With RPBE, we obtain for CuI (F-43m) ((111)[1-10] shear loading, all other σij = 0) (remark: not checked against measurements; another distortion may set in much earlier) a critical engineering shear strain at the stress peak of 29.8 %.
With r2SCAN on r2SCAN+rVV10 geometries, we obtain for heavily Zn-doped γ-InSe (R3m), [Zn] = 1.1×10²¹ cm⁻³ (6.25% of In sites) (bulk van der Waals crystal, ordered neutral dopants on the site next to 3 Se and 1 In in the layer's lower half along z, lattice fixed at undoped-host r2SCAN+rVV10 values, 3m site, without spin-orbit coupling) (remark: not checked against measurements; another form is close in energy, and other methods may prefer it) a hole Fermi energy measured down from the top of the valence band of 0.350 eV and a CBM position above EF of 1.077 eV.